{"formula": "lone Ag atom adsorbed on Co(0001) with both in-plane lattice constants expanded by 3%", "xc": "transition-state theory on RPBE", "remark": "not checked against measurements; only a scale, as the barrier is under 3 kT", "hopping rate per path in the easiest direction at 25 °C [s⁻¹]": 2e+11, "hopping rate per path in the easiest direction at 100 °C [s⁻¹]": 2.7e+11, "hopping rate per path in the easiest direction at 250 °C [s⁻¹]": 3.9e+11, "hopping rate per path in the easiest direction at 400 °C [s⁻¹]": 4.8e+11}
{"formula": "TiN(111), with a full layer of O in the places of the next N, and H on one O in three", "case": "Hf atom (in C11H24HfN3, which has no bond to the surface; bonded to 3 N and 5 C) of reacted HfCp(NMe2)3 (turned into C11H24HfN3 (with H from the slab, with no bond to the surface)), coverage 0.62 per nm²", "xc": "PBEsol ΔSCF on r²SCAN+rVV10 geometries", "remark": "its lab check passed, but had no case like this; an idealized termination; its calibration, in a metal, may not carry over; other products may be lower; a charge-transfer final state, so the main line may lie higher; less sure for a transition metal in a compound", "Hf 4f7/2 BE (vs. EF, one-point calibration to experiment) [eV]": 16.33}
{"formula": "bare Pt(111) slab", "case": "Cl atom (in AlCl2; bonded to Al, and to Pt of the surface) of the adsorbed product of the step AlCl3 → AlCl2* + Cl*, θ = 0.94 nm⁻²", "xc": "PBEsol ΔSCF on r²SCAN+rVV10 geometries", "remark": "its lab check passed, but had no case like this; the program warned about the relaxation's electronic state; the product may have lower forms", "Cl 2p3/2 BE (vs. EF, one-point calibration to experiment) [eV]": 198.16}
{"formula": "hydroxylated α-Al2O3(0001), with 5.1 terminal OH and 5.1 bridging OH per nm²", "case": "O atom (bonded to H and C; accepting an H bond from O, donating an H bond to O) of intact adsorbed acetic acid, coverage 0.73 per nm²", "xc": "r²SCAN on r²SCAN+rVV10 geometries", "remark": "a bond of the surface opens", "atoms-in-molecules (AIM) charge on O in the ground state [e]": -1.24, "final-state partial charge on O from Bader analysis, including the charge of the core hole [e]": -0.72, "increase in the adsorbate's Bader electron population with the core hole (an overestimate of the charge transfer)": 0.19}